Calculated properties

Crystal; Case; Method; Remark; Result
H-covered GaN(0001)-2×2 with N adatoms; neutral B atom on Ga's site, 1.05 nm² cell; rev-vdW-DF2//r2SCAN+rVV10; "r2SCAN+rVV10 missed its lab check; includes a rearrangement of the surface; the dopant has lost some of that site's bonds"; segregation energy from the fifth atomic layer to the top atomic layer (a site that bears an adatom) (negative if favourable) 0.37 eV
clean GaN(0001̄)-(2×2) with Ga adatoms; neutral O atom on N's site, periodic surface cell, 1.05 nm²; HSE06-D3(BJ)//r2SCAN+rVV10; "r2SCAN+rVV10 missed its lab check; includes a rearrangement of the surface; the polar slab has an unscreened field; the reference has a trapped carrier, so it depends on that one's depth"; "segregation energy from the fifth atomic layer to the top atomic layer (a site that bears an adatom) (negative if favourable) -0.67 eV; total-energy difference E_3 − E_5 for segregation from the fifth to the third atomic layer -0.30 eV"
clean GaN(0001)-(2×2) with Ga adatoms; neutral Ca atom on Ga's site, periodic surface cell, 1.05 nm²; RPBE//r2SCAN+rVV10; "r2SCAN+rVV10 missed its lab check; includes a rearrangement of the surface; the polar slab has an unscreened field"; "segregation energy from the fifth atomic layer to the top atomic layer (a site that bears an adatom) (negative if favourable) -1.38 eV; segregation energy from the fifth atomic layer to the top atomic layer (a threefold site) (negative if favourable) -1.89 eV; total-energy difference E_3 − E_5 for segregation from the fifth to the third atomic layer -0.19 eV"
clean InN(0001)-(2×2) with In adatoms; neutral Ga atom on In's site, periodic surface cell, 1.30 nm²; RPBE//r2SCAN+rVV10; r2SCAN+rVV10 missed its lab check; segregation energy from the fifth atomic layer to the top atomic layer (a site that bears an adatom) (negative if favourable) 0.00 eV
clean GaN(0001)-(2×2) with Ga adatoms; neutral Be atom on Ga's site, periodic surface cell, 1.05 nm²; r2SCAN+rVV10; "this method missed its lab check; includes a rearrangement of the surface; the polar slab has an unscreened field"; segregation energy from the fifth atomic layer to the top atomic layer (a site that bears an adatom) (negative if favourable) -0.73 eV